Calculated properties

## zirconium(IV) oxide (ZrO2) in P2_1/c, N diffusing interstitially, monoclinic, q = +3
r2SCAN results
barrier to migration along the (1 0 0) plane: 1.85 eV
upper limit of the migration energy for three-dimensional diffusion: 2.27 eV